First-principles data

According to r2SCAN+U, Y2CoAlO6 [P21/c] has a ΔHf of -3.16 eV per atom.
According to r2SCAN+rVV10, tetragonal ordered Cs₀.₂₅K₀.₇₅H [I4/mmm, #139] has a ΔHf of -0.28 eV per atom.
According to r2SCAN+rVV10, NaTl2RuCl6 [Fm-3m] has a ΔHf of -1.24 eV per atom.
At the r2SCAN+rVV10 level, orthorhombic Bi₃LuO₄Cl₄ [Amm2, #38] shows a ΔHf of -1.99 eV per atom.
According to r2SCAN+rVV10, monoclinic SnLa₄As₂Se [P2/m, #10] has a ΔHf of -1.71 eV per atom.
According to r2SCAN meta-GGA, orthorhombic Zn₄CuNiLa₂ [Amm2, #38] has a ΔHf of -0.36 eV per atom.
At the r2SCAN meta-GGA level, orthorhombic Ag₁₄CuMg [Amm2, #38] shows a ΔHf of 0.00 eV per atom.
According to r2SCAN+rVV10, monoclinic Sn₅EuI₁₂ [C2/m, #12] has a ΔHf of -0.74 eV per atom.
At the r2SCAN meta-GGA level, CdBeSe2 [Cm] shows a ΔHf of -0.80 eV per atom.
At the r2SCAN meta-GGA level, Fr2SiF6 [Fm-3m] shows a ΔHf of -3.39 eV per atom.
According to r2SCAN meta-GGA, tetragonal Ir₂RhHf₃ [P4/mmm, #123] has a ΔHf of -0.93 eV per atom.
At the r2SCAN meta-GGA level, Zr3Cr2Ga6 [Pmmn] shows a ΔHf of -0.50 eV per atom.